DFT results

Formula	Space group	Functional	Remark	Result
MnP-type GeNi	-	r2SCAN	without LO-TO splitting	top zone-centre optical mode 279 cm-1
tetragonal ordered ZnS0.4Te0.6	I-4m2	Stillinger-Weber (force field)	-	elastic stiffness constant C44 22.86 GPa; Poisson's ratio νH in the Hill approximation 0.352; longitudinal wave speed cL in a polycrystal 4.636 km s⁻¹; transverse sound velocity vt of the polycrystalline aggregate 2.218 km s⁻¹; Debye characteristic temperature from elastic data 254.5 K
orthorhombic Ba2Br5 (barium bromide)	Ibam	optB88-vdW	-	computed band gap 0.00 eV
hexagonal TaPtSi (tantalum platinum silicide)	P6_3mc	PBEsol	-	elastic stiffness constant C33 220.6 GPa; elastic stiffness constant C44 73.57 GPa; Drude plasma energy ħω_p averaged over directions 3.684 eV; ωp (basal plane) 3.800 eV; intraband plasma frequency ωp (E ∥ c) 3.441 eV; orientationally averaged ρλ figure of merit 13.29 10⁻¹⁶ Ω m²
cubic ordered Mg0.75Hg0.25Se	P-43m	LDA (VWN)	-	hole conductivity effective mass (directional harmonic mean) 0.330 m0
trigonal F2O6P2Zr	P-3m1	LDA	-	formation enthalpy -2.96 eV atom⁻¹
cubic SnHg3S4 (tin mercury sulfide)	P-43m	PBEsol	without LO-TO splitting	top zone-centre optical mode 261 cm-1
trigonal CsNa2I3 (cesium sodium iodide)	P-3m1	PBEsol0	-	lowest zone-centre optic mode frequency (negative when imaginary) 38.37 cm-1
orthorhombic MgLa2O4 (magnesium lanthanum oxide)	Imma	BEEF-vdW	-	average volume per atom 16.3 Å³/atom
monoclinic FNbO2	Cc	rVV10	-	average Nb-site bond length (4 nearest neighbors) 1.929 Å
triclinic ordered BeAs0.5P3.5	P1	TM	-	average volume per atom 17.0 Å³/atom
Cs2KAg3C6	C2/m	r2SCAN	-	hole conductivity effective mass (directional harmonic mean) 1.007 m0; highest Gamma-point phonon wavenumber of the calculated cell 2010 cm-1; mixing energy relative to CsAgC2 and KAgC2 in the P4/mmm structure 11.01 meV atom⁻¹